Simulation summary

Calculations on gaseous NMe3 (name: trimethylamine) with B2GP-PLYP-D3(BJ)//ωB97X-D3(BJ) yield an ionisation energy (vertical) of 8.43 eV and an IP_ad of 7.70 eV. Calculations on WOCl* → WCl* + O* on W(110) with harmonic transition-state theory on RPBE//rev-vdW-DF2 yield a log10 of the rate constant of the forward reaction in s⁻¹ at 200 °C of 4.1, a log10 of the rate constant of the forward reaction in s⁻¹ at 300 °C of 5.7, a log10 of the rate constant of the forward reaction in s⁻¹ at 400 °C of 6.9 and a log₁₀(k_−1/s⁻¹), reverse step, per site with θ = 1 for each reacting adsorbate, T = 300 °C of 4.4. Experiment gives CuTi (P4/nmm) a = 3.108 Å (B11). Calculations on gamma-CuTi (P4/nmm, No. 129) with GGA-PBEsol yield an a of 3.077 Å and a c of 5.839 Å. With DFT-LDA, we obtain for AlN (wurtzite), Mg content 25% and Ta content 12.5% of cation sites ((0001) film, +2% epitaxial strain, one Al$_{30}$Mg$_{12}$Ta$_6$N$_{48}$ SQS supercell) (remark: not checked against measurements) a lattice constant a of 3.265 Å and a lattice parameter c of 4.873 Å. Calculations on the gas-phase reaction MoCpMe(CO)3 + SiH4 → MoCpH(CO)3 + SiH3Me with ωB97M(2)//PBE0-D3(BJ) (remark: not checked against measurements; oxidative addition wasn't searched) yield a one-step barrier height in enthalpy at 298 K with respect to the free reactants of 204.6 kJ/mol. Calculations on the Σ37 (743)[-111] symmetric tilt grain boundary in bcc Mo with PBEsol + Landauer transport (remark: the same calculation in r2SCAN missed its lab check) yield an area-specific resistance of 0.717 fΩ m², a mean electron reflection probability of 47.0 % and a Landauer conductance divided by cross-sectional area of 0.6560 ×10¹⁵ S/m². With rev-vdW-DF2, we obtain for the reaction Ni(EtCp)2(g) + 2 SiH4(g) → NiSi2(s) + 2 cyclo[C(CCH2)CHCHCHCH](g) + 7 H2(g) (remark: this method missed its lab check, putting depositions too far uphill) a reaction energy without zero-point or thermal corrections of 3.81 eV, a Gibbs free energy of reaction at 200 °C and 1 bar partial pressure of each gas of -0.66 eV, a Gibbs free energy of reaction at 300 °C and 1 bar partial pressure of each gas of -1.41 eV and a Gibbs free energy of reaction at 400 °C and 1 bar partial pressure of each gas of -2.17 eV. With HSE06 hybrid DFT, we obtain for trivalent Si center back-bonded to two Si atoms and one O atom near the Si(001)/HfSiO$_4$ interface (0.6 Å into the Si from interface 2, the lower (001) face of Si against HfSiO4, Fermi level at the VBM of Si, against H2 molecules) (remark: one site in one model; a nearby site is lower; a lower state of another sort isn't counted; not checked against measurements) a formation energy relative to the H-passivated site (q = -1) of 2.37 eV. Calculations on the gas-phase reaction Mg(tBu)2 → MgH(tBu) + Me2C=CH2 with ωB97M-V//PBE0-D3(BJ) (remark: not checked against measurements) yield a reaction enthalpy change, ΔH$_{rxn}$ (298 K) of 57.4 kJ/mol, a G(products) − G(reactants) at 298 K and 1 bar of 8 kJ/mol, a G(products) − G(reactants) at 500 K and 1 bar of -29 kJ/mol and a G(products) − G(reactants) at 700 K and 1 bar of -65 kJ/mol. Calculations on gaseous Ga(OAc)3 (name: tris(acetato)gallium) with binary-encounter-Bethe (BEB) theory on Hartree-Fock orbitals with an ωB97M-V threshold (remark: not checked against measurements) yield a σ$_{ion}$ (total, electron impact, 12 eV) of 0.337 Å², a σ$_{ion}$ (total, electron impact, 15 eV) of 1.47 Å², a σ$_{ion}$ (total, electron impact, 20 eV) of 5.25 Å², a σ$_{ion}$ (total, electron impact, 30 eV) of 12.5 Å², a σ$_{ion}$ (total, electron impact, 50 eV) of 19.8 Å² and a σ$_{ion}$ (total, electron impact, 70 eV) of 22.3 Å². Calculations on an N atom (in C8H20N2Si; bonded to H, C and Si) of reacted SiH2(NHtBu)2 (split into C8H21N2Si (on Ru) and H (on Ru)) on bare Ru(0001) surface (θ = 0.63 nm⁻²) with r2SCAN+rVV10 (remark: other products may be lower) yield a d_N-H of 1.02 Å, a d_N-C of 1.48 Å, a d_N-Si of 1.73 Å and a height z (z = 0 at the top heavy atom of the adsorbate-free surface) of 3.4 Å. With transition-state theory on optB88-vdW//r2SCAN+rVV10, we obtain for the reaction [C2H3O2]* + Ru(dmpd)2 → dmpd* + [C2H3O2]Ru(dmpd) (Ru(dmpd)2 = bis(2,4-dimethylpentadienyl)ruthenium) at a full inhibitor layer of acetic acid (bound by AcOH + OH* → C2H3O2* + H2O; 3.4 per nm²) on amorphous SiO2 with 4.1 OH per nm² (1.45 nm² cell, gas at 10 Pa) (remark: not checked against measurements; a higher saddle may lie on the way; from a constrained structure, not a true saddle; one patch of a glass that a learned potential made; the by-product is still bonded; the slab has a lower form; with estimated vibrations) a log10 of the net rate per site in s⁻¹ at 150 °C, for this reaction in the absence of competing ones of -32.5, a log10 of the net rate per site in s⁻¹ at 250 °C, for this reaction in the absence of competing ones of -26.6 and a log10 of the net rate per site in s⁻¹ at 350 °C, for this reaction in the absence of competing ones of -22.6. With PBE0-D3(BJ), we obtain for the gas-phase reaction Zr(NMe2)3(OtBu) → Zr(NMe2)3(OH) + Me2C=CH2 (remark: not checked against measurements) a H$_{TS}$ − H$_{reactants}$ at 298 K, single step of 249.2 kJ/mol and a molar entropy of activation for one step at 298 K and 1 bar of 5 J/(mol K). Calculations on a shorted capacitor of wurtzite Al0.67Sc0.33N (0001) on Ti-ended TiN(111) and under Al(111) (8 cation planes thick, ordered alloy with zigzag chains of the rarer cation, rock-salt TiN and fcc Al strained to fit the film, abrupt single-domain model, at the bottom electrode) with TASK on r2SCAN+rVV10 geometries (remark: the same calculation in r2SCAN+rVV10 missed its lab check; the bottom electrode is strained by up to 5.6%; an electrode reconstructed; includes any change in the interface's bonding) yield an electron barrier with polarization pointing away from the electrode minus that with it pointing toward the electrode of -1.31 eV. With r2SCAN+rVV10, we obtain for AlN(10-10), with one NH2 on each top Al and one H on each top N, after adsorbing 4.3 HF per nm² (cell area 0.93 nm²) a broken backbonds per supercell of 0.0. With transition-state theory on r2SCAN+rVV10, we obtain for AsH3 adsorbed on amorphous Al2O3 with 7.2 OH per nm² (1.11 nm² cell) (remark: not checked against measurements; one patch of a glass that a learned potential made; the slab has a lower form) an Arrhenius desorption activation energy of the intact molecule at 250 °C of 0.28 eV, a log10 A (s⁻¹), molecular desorption, 250 °C of 15.0, a log10 of the rate coefficient for molecular desorption in s⁻¹ at 150 °C of 11.6, a log10 of the rate coefficient for molecular desorption in s⁻¹ at 250 °C of 12.2, a log10 of the rate coefficient for molecular desorption in s⁻¹ at 350 °C of 12.7 and a log10 of the rate coefficient for molecular desorption in s⁻¹ at 450 °C of 13.0.